{"formula": "Zr₂PdN", "sg": "No. 194", "xc": "LDA", "computed band gap [eV]": 0.00}
{"formula": "KAsS₂", "sg": "No. 164", "xc": "BEEF-vdW", "formation energy [eV per atom]": -0.57}
{"formula": "Ti₃NbMoSi₃", "sg": "No. 99", "xc": "optB86b-vdW", "density of states within about 0.2 eV of the Fermi level [states/eV per atom]": 0.814}
{"formula": "KAgAlGaS4", "sg": "I-4", "xc": "DD-RSH-CAM", "computed band gap [eV]": 3.10}
{"formula": "FrRb₂TaO₄", "sg": "No. 121", "xc": "PBEsol", "lowest optical phonon at the zone centre (negative if imaginary) [cm⁻¹]": -34.26, "mean electronic relative permittivity": 2.918, "long-wavelength refractive index (mean over directions)": 1.708, "birefringence (extraordinary less ordinary index)": -0.005}
{"formula": "PtAg₃", "sg": "No. 221", "xc": "r²SCAN", "volume [Å³ per atom]": 16.6}
{"formula": "ZrRuGa", "sg": "No. 189", "xc": "MS0", "computed band gap [eV]": 0.00}
{"formula": "Ca₂Ni₃Sn", "sg": "No. 166", "xc": "PBEsol", "resistivity times mean free path, ρλ (in the basal plane) [10⁻¹⁶ Ω m²]": 18.43, "resistivity times mean free path, ρλ (along c) [10⁻¹⁶ Ω m²]": 8.125, "Poisson's ratio (Hill average)": 0.315, "longitudinal speed of sound in a polycrystal [km/s]": 4.842, "transverse speed of sound in a polycrystal [km/s]": 2.516, "elastic Debye temperature [K]": 324.9}